Calculated properties

We ran DFT-r2SCAN on the fluorine-on-oxygen substitutional defect in amorphous indium-gallium-zinc oxide (In:Ga:Zn molar ratio of 2:2:1) (charge +1, as a fluoride ion, with F bonded to Ga at 1.94 Å, Ga at 1.99 Å, In at 2.54 Å) (remark: a learned potential made the glass) and found that its harmonic frequency of the defect's highest localized mode with the host clamped is 416 cm^-1 and its AIM charge q(F) of that atom is -0.79 e.
When the etch step (*Si)SiCl3 + HF(g) + H2O(g) → *SiH + H2O(g) + SiCl3F(g) (HF breaking the last Si-Si back bond, with H2O as the proton's relay) on Si(111) with every top Si atom bearing a single H (periodic surface cell, 1.15 nm² in area) is calculated with rev-vdW-DF2//r2SCAN+rVV10 (remark: not checked against measurements), the total co-adsorption energy of the two molecules in the initial state, negative for binding is -0.72 eV, the E_rxn, isolated reactants to isolated products is -0.86 eV, the final-state energy before desorption, relative to the separated reactants is -1.24 eV and the combined desorption energy of the two gas-phase products is 0.37 eV.
When the gas-phase dissociative ionization e⁻ + ReOCl → ReCl + O⁺ + 2 e⁻ is calculated with r2SCAN-D4//ωB97X-D3(BJ) (remark: not checked against measurements; a ground state's spin is unsure), the thermochemical reaction threshold ΔE(0 K) is 20.81 eV.
We ran non-spin-polarized r2SCAN+rVV10//rev-vdW-DF2 on the reaction CH3NCH* → CH3NC* + H* on MnP-type RhSi(011) (remark: the same calculation in rev-vdW-DF2 missed its lab check; these minima needn't be the lowest) and found that its forward barrier height from the neighboring reactant-side minimum to the saddle point is 1.319 eV and its reverse E_a from the product-side minimum next to the TS is 0.200 eV.
When the reaction [C5HF6O2]* + Ru(tmm)(CO)3 → [C5HF6O2]Ru(tmm)(CO)2* + CO (Ru(tmm)(CO)3 = tricarbonyl(trimethylenemethane)ruthenium) at a full inhibitor layer of hexafluoroacetylacetone (enol) (bound by Hhfac → C5HO2F6* + ½ H2; 2.8 per nm²) on pristine TiN(100) (1.78 nm² of surface per supercell) is calculated with optB88-vdW//r2SCAN+rVV10 (remark: not checked against measurements; from a constrained structure, not a true saddle; its electronic state is in doubt), the activation energy E_a referenced to the adsorbed state is 5.87 eV.
We ran r2SCAN+rVV10 on antipolar orthorhombic (Pbca) Hf0.5Zr0.5O2 with V on 12.5% of the cation sites and N on 6.25% of the anion sites (stress-free, one quasi-random Hf14Zr14V4O60N4 cell) and found that its mean Bader charge on V atoms is 2.17 e, its mean Bader charge on Hf atoms is 2.72 e, its mean Bader charge on Zr atoms is 2.69 e, its mean Bader charge on O atoms is -1.33 e and its mean Bader charge on N atoms is -1.15 e.
We ran DFT-HSE06 on CaNiIn₂ (Cmcm) (at the r2SCAN equilibrium geometry, lattice constants ordered a < c < b) and found that its ballistic conductance per unit area across the (111) plane is 0.517 ×10¹⁵ S/m².
We ran DFT-PBEsol on wurtzite Al₀.₆₇Sc₀.₃₃N alloyed with Y at 12.5% of the cation sites (zero stress, one Al₂₆Sc₁₆Y₆N₄₈ special quasirandom structure (SQS)) (remark: not checked against measurements) and found that its a-axis lattice parameter is 3.374 Å and its c-axis lattice parameter is 4.963 Å.
When an O atom (bonded to 3 In and 1 Zn; to 2 In and 1 Zn without the defect; 2.61 Å from the defect) at interstitial H (charge -1; as H on metal; nearest metals In at 1.8 Å, Zn at 1.9 Å, Zn at 1.9 Å, Zn at 2.3 Å and Ga at 3.2 Å) in amorphous indium gallium zinc oxide with an atomic ratio of In:Ga:Zn = 2:1:1 is calculated with DFT-r2SCAN (remark: not checked against measurements; a learned potential made the glass; usually not the lowest form at this charge; without the cell's charged background, about 0.2 eV higher per unit of positive charge; with the core hole its sign may differ), the O 1s binding energy shift in the initial-state approximation, relative to the O mean in the pristine film is -0.09 eV and the O 1s BE shift (initial state only, same atom, defective minus pristine) is -0.22 eV.
When a Ga atom (bonded to 5 O at 1.87 to 1.99 Å) in a-InGaZnO₄ (quenched sample no. 2, free of defects) is calculated with DFT-r2SCAN (remark: such values missed their lab check; a learned potential made the glass), the ⁷¹Ga quadrupole coupling constant (C_Q) is 10.5 MHz and the quadrupolar asymmetry parameter η_Q is 0.75.
We ran one-shot HSE06 on r2SCAN+rVV10 orbitals and geometries on a free-standing (110)-oriented anatase TiO₂ film (I41/amd, 4 cation layers thick) (bare surfaces) (remark: not checked against measurements; one-shot gaps come out too wide in this compound; the k-mesh can miss a band edge) and found that its depth of the bulk conduction band minimum below the mean vacuum level of the two faces is 3.75 eV.
When the transition state of the gas-phase oxidative addition Ir(acac)(CO)2 + N2H4 → Ir(acac)(NH2)2(CO)2 (singlet path; acac: acetylacetonate) is calculated with ωB97X-D3(BJ) (remark: spin-contaminated), the N–N distance of the bond being broken is 2.06 Å, the Mayer BO (N-N, breaking) is 0.55, the Ir-N distance (shorter forming bond) is 1.99 Å, the Ir-N Mayer bond order (shorter forming bond) is 0.82, the Ir-N distance (longer forming bond) is 2.22 Å and the Ir-N Mayer bond order (longer forming bond) is 0.51.
When a vacancy of O next to interstitial H in alpha-Al2O3 (R-3c) (charge +1, atom: O with 4 Al at 1.87 to 1.96 Å, 2.5 Å from the defect) is calculated with HSE06 ΔSCF on r2SCAN geometries (remark: such values missed their lab check; the H fills the vacancy), the E_B(O 1s) − E_B(O 1s, perfect crystal) is 0.60 eV.
We ran RPBE//rev-vdW-DF2 on the H-transfer step from adsorbed CH₂NCCH to the Ru(101̄1) surface, CH₂NCCH* → CHCNCH* + H* (remark: not checked against measurements) and found that its reaction energy with each species adsorbed separately is 0.17 eV.
When dissociative ionization of gaseous SiCl₂BrI into SiCl₂Br + I⁺ + 2 e⁻ by electron impact is calculated with r2SCAN-D4//ωB97X-D3(BJ) (remark: not checked against measurements), the thermochemical reaction threshold ΔE(0 K) is 13.30 eV.
We ran HSE06 on r2SCAN geometries on an O atom (bonded to 2 In and 2 Zn; 3.05 Å from the defect) at an O vacancy holding one H (charge +1; as H on metal; the missing O was bonded to 2 In and 2 Zn; nearest metals In at 2.1 Å, Zn at 2.2 Å, Zn at 2.6 Å, In at 2.6 Å and Zn at 3.3 Å) in a-InZnO (In:Zn = 2:1) (remark: such values missed their lab check; a learned potential made the glass) and found that its ¹⁷O quadrupolar coupling constant C_Q is 2.77 MHz.